DFT results

harmonic transition-state theory on RPBE//rev-vdW-DF2 predicts that MoOCl3* → MoOCl2* + Cl* on Mo(110) precovered with 3.6 C2H5/nm² (slab cell with a surface area of 1.12 nm²) (remark: the layer rearranges into a higher form than its reference, and a lower one may exist; may be too fast, as any rise to the separated fragments isn't counted; further bonds break past the saddle) has a log10 of the unblocked reaction probability per gas-surface encounter at 300 °C (no blocking by the layer) of 0.0.

harmonic transition-state theory on rev-vdW-DF2 gives the reaction SiH3N(CH3)2* → SiH2N(CH3)2* + H* on Si-terminated PtSi(011) (axes b < a < c) precovered with 3.8 CH2CHCH2 per nm² (slab cell with a surface area of 1.58 nm²) (remark: this method missed its lab check on clean surfaces' barriers; any barrier to entering the layer is left out; may be too fast, as any rise to the separated fragments isn't counted) a log10 of the unblocked reaction probability per gas-surface encounter at 300 °C (no blocking by the layer) of -6.6.

harmonic transition-state theory on RPBE//rev-vdW-DF2 gives the dissociation of adsorbed CH3CH2I into adsorbed CH2CH2I and H on F-precovered Ir(111) (11.6 F atoms per nm²) (slab cell with a surface area of 1.03 nm²) (remark: any barrier to entering the layer is left out) a log10 of the unblocked reaction probability per gas-surface encounter at 300 °C (no blocking by the layer) of -8.1.

harmonic transition-state theory on rev-vdW-DF2 gives the reaction Rh(CH2CHCH2)(CO)2* → Rh(CH2CHCH2)(CO)* + CO* on Si-terminated MnP-type RhSi(011) (axes b < a < c) precovered with 7.6 I per nm² (1.58 nm² cell) (remark: this method missed its lab check on clean surfaces' barriers; may be too fast, as any rise to the separated fragments isn't counted) a log10 of the unblocked reaction probability per gas-surface encounter at 300 °C (no blocking by the layer) of -8.7.

harmonic transition-state theory on RPBE//rev-vdW-DF2 predicts that the reaction Rh(CH2CHCH2)3* → Rh(CH2CHCH2)2* + CH2CHCH2* on Rh(211) precovered with 2.2 CH2CHCH2 per nm² (1.78 nm² cell) (remark: no saddle, as the path falls straight to the products; may be too fast, as any rise to the separated fragments isn't counted) has a log10 of the unblocked reaction probability per gas-surface encounter at 300 °C (no blocking by the layer) of -22.8.

harmonic transition-state theory on r2SCAN+rVV10//rev-vdW-DF2 predicts that the reaction Cu(hfac)(cod)* → Cu(cyclo[CCH2CH2CHCHCH2CH2CH])(hfac)* + H* on Al-terminated θ-CuAl2(001) precovered with 3.8 CH3 per nm² (1.83 nm² cell, cod: 1,5-cyclooctadiene, hfac: hexafluoroacetylacetonate) (remark: the same calculation in rev-vdW-DF2 missed its lab check on clean surfaces' barriers; the surface itself rearranges; the search may have missed a lower arrangement of the layer; the barrier may be too low, as DFT didn't follow the whole path; may be too fast, as any rise to the separated fragments isn't counted) has a log10 of the unblocked reaction probability per gas-surface encounter at 300 °C (no blocking by the layer) of 0.0.

harmonic transition-state theory on rev-vdW-DF2 predicts that the decomposition of adsorbed TiBr4 to adsorbed TiBr3 and adsorbed Br on silicon-terminated C54 TiSi2(111) with 17.6 preadsorbed hydrogen atoms per square nanometer (slab cell with a surface area of 1.36 nm²) (remark: this method missed its lab check on clean surfaces' barriers; the layer has a lower arrangement that the search missed; the surface itself rearranges; the search may have missed a lower arrangement of the layer; may include a further rebuilding of the surface; may be too fast, as any rise to the separated fragments isn't counted) has a log10 of the unblocked reaction probability per gas-surface encounter at 300 °C (no blocking by the layer) of -7.4.

harmonic transition-state theory on RPBE//rev-vdW-DF2 gives the reaction CoCp2* → Co(Cp)* + (Cp)* on Co/Si-terminated CoSi(100) precovered with 5.1 CH3 per nm² (1.56 nm² cell) (remark: a lower path may have been missed; DFT didn't follow the whole path; may be too fast, as any rise to the separated fragments isn't counted) a log10 of the unblocked reaction probability per gas-surface encounter at 300 °C (no blocking by the layer) of -32.4.

harmonic transition-state theory on optB88-vdW//rev-vdW-DF2 predicts that scission of surface-bound Al(CH3)3 into surface-bound Al(CH3)2 and CH3 on Ru(0001) predosed with O to 9.8 atoms/nm² (slab cell with a surface area of 1.02 nm²) (remark: the same calculation in rev-vdW-DF2 missed its lab check on clean surfaces' barriers; any barrier to entering the layer is left out; no saddle, as the path falls straight to the products; may be too fast, as any rise to the separated fragments isn't counted) has a log10 of the unblocked reaction probability per gas-surface encounter at 300 °C (no blocking by the layer) of 0.0.

harmonic transition-state theory on r2SCAN+rVV10//rev-vdW-DF2 gives the elementary step MoOCl4* → MoOCl3* + Cl* on the Cl-precovered (7.4 per nm²) Si-terminated Mo3Si(110) surface (slab cell with a surface area of 1.35 nm²) (remark: the same calculation in rev-vdW-DF2 missed its lab check on clean surfaces' barriers; the layer rearranges into a higher form than its reference, and a lower one may exist; any barrier to entering the layer is left out; only an estimate, as no saddle converged; may be too fast, as any rise to the separated fragments isn't counted) a log10 of the unblocked reaction probability per gas-surface encounter at 300 °C (no blocking by the layer) of -6.8.

harmonic transition-state theory on r2SCAN+rVV10//rev-vdW-DF2 predicts that the reaction Al(CH3)2Cl* → Al(CH3)Cl* + CH3* on Al-terminated γ-TiAl(110) precovered with 3.7 CH3CH(CH3)O per nm² (slab cell with a surface area of 1.37 nm²) (remark: the same calculation in rev-vdW-DF2 missed its lab check on clean surfaces' barriers; the layer rearranges into a higher form than its reference, and a lower one may exist; the search may have missed a lower arrangement of the layer; any barrier to entering the layer is left out; no saddle, as the path falls straight to the products; the slab's lower magnetic state isn't used; may be too fast, as any rise to the separated fragments isn't counted) has a log10 of the unblocked reaction probability per gas-surface encounter at 300 °C (no blocking by the layer) of -3.1.

harmonic transition-state theory on RPBE//rev-vdW-DF2 gives the reaction Co(CO)3(NO)* → Co(CO)2(NO)* + CO* on Al/Co-terminated CoAl(110) precovered with 4.4 CH3 per nm² (0.91 nm² cell) (remark: the saddle has no imaginary mode on a rigid slab; the layer rearranges into a higher form than its reference, and a lower one may exist; may be too fast, as any rise to the separated fragments isn't counted; further bonds break past the saddle) a log10 of the unblocked reaction probability per gas-surface encounter at 300 °C (no blocking by the layer) of -3.3.

harmonic transition-state theory on optB88-vdW//rev-vdW-DF2 gives the dissociation of adsorbed SiH2I2 into adsorbed SiH2I and I on the F-covered, Si-terminated NbSi2(10-12) surface (16.3 F nm⁻²) (slab cell with a surface area of 1.53 nm²) (remark: the same calculation in rev-vdW-DF2 missed its lab check on clean surfaces' barriers; the layer has a lower arrangement that the search missed; the surface itself rearranges; the layer rearranges into a higher form than its reference, and a lower one may exist; may include a further rebuilding of the surface; only an estimate, as no saddle converged) a log10 of the unblocked reaction probability per gas-surface encounter at 300 °C (no blocking by the layer) of -19.6.

harmonic transition-state theory on optB88-vdW//rev-vdW-DF2 gives Ni(CH2CHCH2)2* → Ni(CH2CHCH2)* + CH2CHCH2* on Al/Ni-terminated NiAl(110) with 22.4 Ni/nm² preadsorbed (slab cell with a surface area of 0.94 nm²) (remark: the same calculation in rev-vdW-DF2 missed its lab check on clean surfaces' barriers; the barrier may be too high, as the path starts above the reactants' lowest state; the saddle has no imaginary mode on a rigid slab; the surface itself rearranges; the layer rearranges into a higher form than its reference, and a lower one may exist; the saddle is mainly another motion than the bond's breaking; may be too fast, as any rise to the separated fragments isn't counted) a log10 γ at 300 °C, γ = reaction probability per gas-surface collision of 0.0.

harmonic transition-state theory on r2SCAN+rVV10//rev-vdW-DF2 gives the decomposition of SiHCl3* to SiHCl2* + Cl* over silicon-terminated tetragonal MoSi2(112) with preadsorbed molybdenum (19.4 atoms/nm²) (slab cell with a surface area of 1.24 nm²) (remark: the same calculation in rev-vdW-DF2 missed its lab check on clean surfaces' barriers; no saddle was found on the path; further bonds break past the saddle) a log10 γ at 300 °C, γ = reaction probability per gas-surface collision of 0.0.

harmonic transition-state theory on RPBE//rev-vdW-DF2 predicts that Al(CH3)3* dissociation to Al(CH3)2* and CH3* on the Al-terminated Al3Ta(110) surface at a precoverage of 7.2 Br nm⁻² (slab cell with a surface area of 1.4 nm²) (remark: the layer has a lower arrangement that the search missed; the surface itself rearranges; counts from the reactant's rearranged layer; may include a further rebuilding of the surface; any barrier to entering the layer is left out) has a log10 of the unblocked reaction probability per gas-surface encounter at 300 °C (no blocking by the layer) of -14.3.